Simulation summary

Task: estimate the HSE06 hybrid DFT result for molybdenum atom replacing platinum in a free-standing 1T-PtSe$_{2}$ monolayer (remark: such sites, shapes and spins missed their lab check).
Answer: total magnetic moment (spin only) in charge state -1 3 μ_B, Mo–Se bond length to the nearest neighbor (q = -1) 2.61 Å and Bader partial charge on the Mo atom, cell charge -1 1.25 e

Q: What does HSE06 hybrid DFT give for a single oxygen vacancy with an added NH unit near the amorphous HfO$_{2}$/amorphous In$_{2}$O$_{3}$ heterointerface (1.0 Å into the amorphous HfO2 from interface 1) (remark: one site in one model; the passivant doesn't stay bonded at the defect; its depth differs with its charge)?
A: The total spin magnetisation in charge state +3 is 1 μ_B and the Hirshfeld spin moment of the N atom carrying the most spin, charge state +3 is 0.63 μ_B.

Task: estimate the r2SCAN meta-GGA result for an extra Ru atom in silicon-rich hydrogenated amorphous silicon nitride (SiN:H) with 13% H (charge +1, mean over cells' lowest sites) (remark: the glass is a bond-switching model).
Answer: total spin moment of the cell 1 μ_B

Task: estimate the HSE06 hybrid DFT result for interstitial Ga inside the layer of free-standing monolayer GaS (remark: the same atoms are lower as another defect; such sites, shapes and spins missed their lab check).
Answer: total magnetic moment (spin only) in charge state +2 1 μ_B, total magnetic moment (spin only) in charge state +1 0.0 μ_B, total magnetic moment (spin only) in charge state 0 1 μ_B and total magnetic moment (spin only) in charge state -1 0.0 μ_B

Q: What does HSE06 hybrid DFT give for an O vacancy near the interface of amorphous HfO2 on amorphous InGaZnO4 (0.0 Å into the amorphous HfO2 from interface 1, at a site bonded to 2 Hf + 1 In + 1 Zn) (remark: one site in one model)?
A: The total spin magnetisation in charge state 0 is 0.00 μ_B and the shortest Zn-Hf distance across the vacancy in charge state 0 is 3.10 Å.

Q: What does HSE06 hybrid DFT give for interstitial H near the Si$_{2}$N$_{2}$O/Si(001) interface (4.5 Å into the amorphous Si2N2O from interface 2, bonded to 1 N at charge +1, bonded to 2 Si at charge -1) (remark: one site in one model)?
A: The total spin magnetisation in charge state 0 is 1 μ_B, the atomic charge of H in the intrinsic atomic orbital basis, charge state 0 is -0.03 e and the Hirshfeld spin moment of the H atom carrying the most spin, charge state 0 is 0.42 μ_B.

Q: What does HSE06 hybrid DFT give for a near-interfacial V_O center in the Al$_{2}$O$_{3}$ (amorphous)/β-Ga$_{2}$O$_{3}$($\bar{2}$01) stack (0.7 Å into the amorphous Al2O3 from interface 2, at a site bonded to 2 Al + 2 Ga) (remark: one site in one model)?
A: The total spin magnetisation in charge state +2 is 0.00 μ_B and the closest Ga–Ga distance across the vacancy at charge +2 is 3.19 Å.

Q: What does HSE06 hybrid DFT give for V_O–2F complex near the interface of a-SiO$_{2}$ on a-InGaZnO$_{4}$ (5.6 Å into the amorphous SiO2 from interface 1) (remark: one site in one model)?
A: The total spin magnetisation in charge state +1 is 1 μ_B and the Hirshfeld spin moment of the O atom carrying the most spin, charge state +1 is 0.83 μ_B.

Task: estimate the HSE06 hybrid DFT result for intralayer Te interstitial in free-standing monolayer 2H-MoTe$_{2}$ (remark: the same atoms are lower as another defect; such sites, shapes and spins missed their lab check).
Answer: total magnetic moment (spin only) in charge state +2 0.0 μ_B and total magnetic moment (spin only) in charge state +1 1 μ_B

Q: What does HSE06 hybrid DFT give for an amorphous Al$_{2}$O$_{3}$/bixbyite In$_{2}$O$_{3}$(001) heterostructure containing a near-interface W_In center with extra H (0.9 Å into the bixbyite In2O3 from interface 1) (remark: one site in one model; the passivant doesn't stay bonded at the defect; its depth differs with its charge)?
A: The total spin magnetisation in charge state +3 is 1 μ_B and the Hirshfeld spin moment of the W atom carrying the most spin, charge state +3 is 0.75 μ_B.

Task: estimate the HSE06 hybrid DFT result for interstitial H near the interface of nitrided SiO2 on 4H-SiC(11-20) (1.5 Å into the amorphous SiO2 from interface 2, bonded to 1 N at charge +1, bonded to 1 Si at charge -1) (remark: one site in one model).
Answer: total spin magnetisation in charge state -1 0.00 μ_B, shortest interatomic distance from the H atom to a bonded neighbour, Si, charge state -1 1.434 Å and atomic charge of H in the intrinsic atomic orbital basis, charge state -1 -0.22 e

Task: estimate the HSE06 hybrid DFT result for an O vacancy with 2 N in place of 2 O beside it near the interface of amorphous Al$_{2}$O$_{3}$ on amorphous InGaZnO$_{4}$ (5.1 Å into the amorphous Al2O3 from interface 1) (remark: one site in one model).
Answer: total spin magnetisation in charge state +2 0.00 μ_B

Q: What does HSE06 hybrid DFT give for an N vacancy near the interface of SiO$_{2}$ on Si$_{3}$N$_{4}$ (5.0 Å into the amorphous Si3N4 from interface 2, at a site bonded to 3 Si) (remark: one site in one model)?
A: The total spin magnetisation in charge state +1 is 0.00 μ_B and the closest Si–Si distance across the vacancy at charge +1 is 2.42 Å.

Task: estimate the HSE06 hybrid DFT result for a Ge dangling bond (backed by two Ge and one O) with P in place of the Ge near the interface of HfO2 on Ge(001) (0.3 Å into the Ge from interface 2, the lower (001) face of Ge against HfO2) (remark: one site in one model).
Answer: total spin magnetisation in charge state -2 0.00 μ_B, shortest interatomic distance from the P atom to a bonded neighbour, Ge, charge state -2 2.275 Å and atomic charge of P in the intrinsic atomic orbital basis, charge state -2 -0.32 e

Task: estimate the HSE06 hybrid DFT result for V_O–N complex near the a-HfO$_{2}$/a-InGa$_{3}$Zn$_{2}$O$_{8}$ interface (0.7 Å into the amorphous InGa3Zn2O8 from interface 1) (remark: one site in one model).
Answer: total spin magnetisation in charge state +3 0.00 μ_B, shortest interatomic distance from the N atom to a bonded neighbour, O, charge state +3 1.416 Å and atomic charge of N in the intrinsic atomic orbital basis, charge state +3 -0.23 e

Task: estimate the HSE06 hybrid DFT result for V_O–S complex near the a-Al$_{2}$O$_{3}$/a-In$_{3}$GaZn$_{2}$O$_{8}$ interface (0.4 Å into the amorphous In3GaZn2O8 from interface 1) (remark: one site in one model).
Answer: total spin magnetisation in charge state +1 1 μ_B, shortest interatomic distance from the S atom to a bonded neighbour, Ga, charge state +1 2.314 Å, atomic charge of S in the intrinsic atomic orbital basis, charge state +1 -0.36 e and Hirshfeld spin moment of the S atom carrying the most spin, charge state +1 0.48 μ_B

Task: estimate the HSE06 hybrid DFT result for a Si dangling bond (backed by two Ge and one Si) with added Cl near the interface of HfO2/SiO2 on Si0.75Ge0.25(001) strained to Si (0.6 Å into the Si0.75Ge0.25 from interface 4, the lower (001) face of Si0.75Ge0.25 against SiO2) (remark: one site in one model).
Answer: total spin magnetisation in charge state 0 0.00 μ_B, shortest interatomic distance from the Cl atom to a bonded neighbour, Si, charge state 0 2.082 Å and atomic charge of Cl in the intrinsic atomic orbital basis, charge state 0 -0.26 e

Q: What does HSE06 hybrid DFT give for a Si dangling bond (backed by three Si, a model of the Pb1 centre) near the interface of SiO2 on Si(001) (model 3) (1.1 Å into the Si from interface 1) (remark: one site in one model)?
A: The total spin magnetisation in charge state -1 is 0.00 μ_B, the closest-neighbor bond length of the Si atom, to another Si, charge state -1 is 2.336 Å and the atomic charge of Si in the intrinsic atomic orbital basis, charge state -1 is -0.39 e.

Q: What does HSE06 hybrid DFT give for N vacancy close to the Si(111)/Si$_{3}$N$_{4}$ interface (4.2 Å into the amorphous Si3N4 from interface 2, at a site bonded to 3 Si) (remark: one site in one model)?
A: The total spin magnetisation in charge state -1 is 0.00 μ_B and the closest Si–Si distance across the vacancy at charge -1 is 2.46 Å.

Q: What does HSE06 hybrid DFT give for a Ga dangling bond (backed by two As and one O) with Si in place of the Ga near the interface of Al2O3 on cation-terminated In0.5Ga0.5As(001) (0.4 Å into the In0.5Ga0.5As from interface 1, the upper cation-terminated (001) face of In0.5Ga0.5As against Al2O3) (remark: one site in one model; the defect moves or rebonds away from this site)?
A: The total spin magnetisation in charge state +2 is 0.00 μ_B, the shortest interatomic distance from the Si atom to a bonded neighbour, O, charge state +2 is 1.575 Å and the atomic charge of Si in the intrinsic atomic orbital basis, charge state +2 is 0.97 e.

Task: estimate the HSE06 hybrid DFT result for an O vacancy with added NH near the interface of Si4O5N2 on Si(001) (0.3 Å into the amorphous Si4O5N2 from interface 1) (remark: one site in one model; the passivant doesn't stay bonded at the defect; its rebonding leaves an atom further out short of a bond).
Answer: total spin magnetisation in charge state -2 0.00 μ_B

Task: estimate the HSE06-D3(BJ) on r2SCAN+rVV10 geometries result for a single bromine atom on a suspended graphene membrane with one carbon atom missing (where it lands).
Answer: M$_{tot}$ (spin) 1 μ_B

Task: estimate the HSE06 hybrid DFT result for interstitial Cu inside the layer of free-standing monolayer InSe (remark: the same atoms are lower as another defect; a carrier spreads over the cell; such sites, shapes and spins missed their lab check).
Answer: total magnetic moment (spin only) in charge state 0 1 μ_B, Cu–Se bond length to the nearest neighbor (q = 0) 2.38 Å and Bader partial charge on the Cu atom, cell charge 0 0.16 e

Q: What does HSE06 hybrid DFT give for an O3≡Si• dangling bond near the SiO$_{2}$/Si$_{0.75}$Ge$_{0.25}$(001) interface, with the Si$_{0.75}$Ge$_{0.25}$ pseudomorphically strained to Si (3.6 Å into the amorphous SiO2 from interface 2) (remark: one site in one model)?
A: The total spin magnetisation in charge state 0 is 1 μ_B, the shortest interatomic distance from the Si atom to a bonded neighbour, O, charge state 0 is 1.62 Å, the atomic charge of Si in the intrinsic atomic orbital basis, charge state 0 is 1.40 e and the Hirshfeld spin moment of the Si atom carrying the most spin, charge state 0 is 0.70 μ_B.

Q: What does HSE06 hybrid DFT give for an O vacancy near the interface of Hf$_{0.5}$Zr$_{0.5}$O$_{2}$ on SiO$_{2}$ on Si(001) (3.7 Å into the amorphous Hf0.5Zr0.5O2 from interface 3, the second interface of SiO2 with Hf0.5Zr0.5O2, at a site bonded to 2 Hf + 1 Zr) (remark: one site in one model)?
A: The total spin magnetisation in charge state 0 is 0.00 μ_B and the closest Hf–Hf distance across the vacancy at charge 0 is 3.12 Å.

Task: estimate the HSE06-D3(BJ) on r2SCAN+rVV10 geometries result for one He atom on free-standing monolayer h-BN with a single B vacancy (at the transition state for passing through).
Answer: M$_{tot}$ (spin) 1 μ_B, size of the largest atomic moment that opposes the main one (in its PAW sphere) 0.66 μB, size of the largest atomic moment (in its PAW sphere) 0.66 μB and theoretical occupied–unoccupied gap at the Brillouin-zone centre (71-atom periodic sheet) 3.09 eV

Q: What does HSE06 hybrid DFT give for Hf on Ga's site with added H near the interface of amorphous Al2O3 on amorphous InGa3Zn2O8 (2.2 Å into the amorphous InGa3Zn2O8 from interface 1) (remark: one site in one model)?
A: The total spin magnetisation in charge state +2 is 0.00 μ_B.

Task: estimate the HSE06 hybrid DFT result for an O vacancy near the interface of HfO2 on Si(001) (1.0 Å into the amorphous HfO2 from interface 2, the lower (001) face of Si against HfO2, at a site bonded to 1 Hf + 1 Si) (remark: one site in one model).
Answer: total spin magnetisation in charge state +2 0.00 μ_B and shortest Si-Hf distance across the vacancy in charge state +2 4.10 Å

Q: What does r2SCAN meta-GGA give for an extra Co atom in hydrogenated amorphous silicon carbide (SiC:H) with 42% H (charge 0, mean over cells' lowest sites) (remark: the glass is a bond-switching model)?
A: The total spin moment of the cell is 1 μ_B.

Task: estimate the HSE06 hybrid DFT result for Si on W's site in free-standing monolayer WSi2N4 (remark: such sites, shapes and spins missed their lab check).
Answer: total magnetic moment (spin only) in charge state +1 1 μ_B, total magnetic moment (spin only) in charge state -1 1 μ_B and total magnetic moment (spin only) in charge state -2 0.0 μ_B

Task: estimate the HSE06 hybrid DFT result for near-interfacial V_O in an amorphous Al$_{2}$O$_{3}$/SiO$_{2}$ bilayer, both layers amorphous (5.9 Å into the amorphous SiO2 from interface 1, at a site bonded to 2 Si) (remark: one site in one model).
Answer: total spin magnetisation in charge state -1 1 μ_B, closest Si–Si distance across the vacancy at charge -1 3.08 Å and Hirshfeld spin moment of the Si atom carrying the most spin, charge state -1 0.43 μ_B

Q: What does HSE06 hybrid DFT give for a single oxygen vacancy with an added NH unit near the amorphous HfO$_{2}$/amorphous InGaZn$_{4}$O$_{7}$ heterointerface (0.6 Å into the amorphous InGaZn4O7 from interface 1) (remark: one site in one model; the passivant doesn't stay bonded at the defect)?
A: The total spin magnetisation in charge state +3 is 1 μ_B and the Hirshfeld spin moment of the N atom carrying the most spin, charge state +3 is 0.67 μ_B.